| crystal | case | theory | CN_eff(Tm) | mean bond distance of Tm to its bonded neighbours [Å] | CN_eff(Hf) | mean bond distance of Hf to its bonded neighbours [Å] | CN_eff(Zr) | mean bond distance of Zr to its bonded neighbours [Å] |
|---|---|---|---|---|---|---|---|---|
| Hf0.5Zr0.5O2:Tm (Pca2₁, 6.25% cation-site substitution, 1.56% of O sites vacant for charge balance) | fully relaxed, single Hf15Zr15Tm2O63 SQS | r2SCAN+rVV10 | 6.4 | 2.238 | 6.7 | 2.131 | 6.6 | 2.142 |
| Hf0.5Zr0.5O2:Tm (Pca2₁, 12.5% cation-site substitution, 3.12% of O sites vacant for charge balance) | fully relaxed, single Hf14Zr14Tm4O62 SQS | r2SCAN+rVV10 | 6.7 | 2.269 | 6.5 | 2.121 | 6.6 | 2.142 |